Computed values

- CdZn5O6 (P3m1), neutral O vacancy (V_{O}) (site 1 of 6), 36-atom cell, from the pure elements: PBE (remark: doubtful) formation energy 3.27 eV
- ZrTiN2 (R-3m), neutral B interstitial, 32-atom cell, from the pure elements: PBEsol formation energy 4.32 eV
- ordered MoSe1.75Te0.25 (P3m1), neutral Se vacancy (V_{Se}) (site 3 of 7), 36-atom cell, from the pure elements: vdW-DF-C09 (remark: doubtful: it includes the strain energy of another functional's geometry) formation energy 3.24 eV
- rock-salt NbC (Fm-3m), neutral C vacancy (V_{C}), 32-atom cell, Nb-rich: SevenNet-0 (machine-learned potential) formation energy -1.06 eV
- antifluorite Mg2Ge (Fm-3m), neutral Ge-on-Mg antisite, 24-atom cell, Mg-rich: PBE+D3(BJ) (remark: doubtful: it includes the strain energy of another functional's geometry) formation energy 1.98 eV
- AuCuSn2 (P-6m2), neutral Au vacancy (V_{Au}), 32-atom cell, from the pure elements: PBE formation energy 0.80 eV
- ordered In0.75Al0.25P0.75As0.25 (R3m), neutral P vacancy (V_{P}), 32-atom cell, from the pure elements: PBE formation energy 2.67 eV
- ordered Sn0.2Si0.8C (I-4), neutral antisite Sn on the Si sublattice (Sn_{Si}), 30-atom cell, from the pure elements: LDA (remark: doubtful: it includes the strain energy of another functional's geometry) formation energy 2.52 eV